the reaction Ru(acac)2(CO)2(g) + 6 HCOOH(g) → Ru(s) + 18 CO(g) + 13 H2(g) (acac: acetylacetonate) was studied in ωB97M(2) with measured sublimation enthalpies (remark: the same calculation in ωB97M-V missed its lab check), where its enthalpy of reaction at 298 K equals 14.88 eV. Within ωB97M(2) with measured sublimation enthalpies, the reaction Mo(C6H6)(CO)3(g) + 3/2 O2(g) → Mo(s) + C6H6(g) + 3 CO2(g) (remark: the same calculation in ωB97M-V missed its lab check) is found to have an enthalpy of reaction at 298 K of -7.59 eV. the reaction Ir(C2H4)2(acac)(g) + AlH3(N(CH3)3)(g) → Ir(s) + AlH2(acac)(g) + N(CH3)3(g) + 2 C2H4(g) + 1/2 H2(g) (acac: acetylacetonate) was studied in ωB97M(2) with measured sublimation enthalpies (remark: the same calculation in ωB97M-V missed its lab check), where its enthalpy of reaction at 298 K equals -0.91 eV.